DFT results

| Crystal | Space group | Case | Method | Thermoelectric power at 900 K and a carrier density of 1e+18 cm⁻³ [μV/K] | Thermoelectric power at 900 K and a carrier density of 1e+19 cm⁻³ [μV/K] |
|---|---|---|---|---|---|
| In4AsP3 | P-43m | electrons | HSE06 + SOC | -315 | -144 |